DFT results

According to r2SCAN meta-GGA, rhombohedral MoZn4O7 (space group R3) has a net magnetic moment of 0.00 μB per atom.
According to r2SCAN+rVV10, trigonal Ga2NiSb3 (space group P3m1) has a formation energy of -0.16 eV per atom.
At the HSE06 hybrid DFT level, cubic ordered Tm2Se1.5S1.5 (space group I2_13) (remark: 4f levels left out) shows a calculated band gap of 2.87 eV.
According to r2SCAN meta-GGA, orthorhombic FeHoC2 (space group Amm2) has a shear modulus of 97 GPa and a Young's modulus of 242 GPa.
At the r2SCAN+U level, orthorhombic In2NiCaO5 (space group Pbam) shows a volume of 12.0 Å³ per atom.
At the r2SCANh level, rhombohedral ZrY2PbO6 (space group R3) shows a net magnetic moment of 0.00 μB per atom.
At the r2SCAN+U level, CuMgFeO3 (space group P3m1) shows a volume of 11.6 Å³ per atom.
At the r2SCAN+rVV10 level, orthorhombic ordered GeSe0.8S0.2 (space group Cmc2_1) shows a volume of 23.3 Å³ per atom.